First-principles data

| crystal | space group | theory | result |
|---|---|---|---|
| NaF<sub>3</sub> | R-3m | vdW-DF2 | volume per atom 16.2 Å³/atom |
| Mg<sub>2</sub>Cd<sub>3</sub>S<sub>4</sub>Se | Imm2 | PET-OMat-S (machine-learned potential) | ΔH<sub>f</sub> -0.93 eV per atom |